Task: estimate the DFT (LDA) result for InAlCdTe4 (space group #82).
Answer: hole effective mass m_h* harmonically averaged over directions 0.253 m_e

Task: estimate the DFT-r2SCAN result for a sheet of AsNbSe4 (remark: doubtful: it includes the strain energy of another functional's geometry).
Answer: formation energy from the elements -0.34 eV per atom

Task: estimate the PW91 result for NiPtFe2 (space group #156).
Answer: N(E) within ~0.2 eV of E_F 1.010 states/eV per atom, average band velocity magnitude at E_F 2.902 10⁵ m/s, spin polarization near the Fermi level -63.79 % and maximum spin magnetic moment on a single atom 2.756 Bohr magnetons

Q: What does DFT-PBEsol give for Zn2CdMg3O6 (space group #8)?
A: The mean atomic volume is 12.5 Å^3/atom.

Q: What does GW (G₀W₀@PBEsol) give for In2S3 (space group R-3c) (+3% biaxial strain in the (11-20) plane)?
A: The calculated band gap is 0.82 eV.
Experimentally, unstrained In2S3 (β, I41/amd) has a band gap of 2.0 eV (direct).

Task: estimate the DFT-PBE result for GeZrO4 (space group #115) (remark: doubtful).
Answer: hole effective mass m_h* harmonically averaged over directions 1.573 m_e

Q: What does DFT-PBE give for NbTiPb2O6 (space group #123) (under 10 GPa pressure)?
A: The volumetric change is -5.055 %.

Task: estimate the DFT-PBE result for a sheet of GeIn2STe3.
Answer: N(E) within ~0.2 eV of E_F 0.273 states/eV per atom